First-principles data

BaZnCdGa2 [Imm2] was studied in DFT-PBEsol, where its enthalpy of formation equals -0.4 eV per atom. Within DD-r²SCANH, monoclinic Si4H8N2S2 [No. 15] (ε_biax = -2% in the (100) plane) is found to have a computed minimum direct energy gap of 6.223 eV.